ScGe (space group No. 11); DFT-LDA; electronic DOS in a window of about ±0.4 eV centered on the Fermi energy 0.530 states/eV per atom
MoHfGe (space group No. 62), +4.5% (100) biaxial strain; r2SCAN+SOC; electronic DOS in a window of about ±0.4 eV centered on the Fermi energy 0.452 states/eV per atom
MoSi2C3 (space group P63mc); DFT-LDA; electronic DOS in a window of about ±0.4 eV centered on the Fermi energy 0.299 states/eV per atom
Mn2FeGe3 (space group Cmmm); N12; electronic DOS in a window of about ±0.4 eV centered on the Fermi energy 0.587 states/eV per atom; spin polarization near the Fermi level -19.63 %; largest local magnetic moment (spin contribution) 1.937 μ_B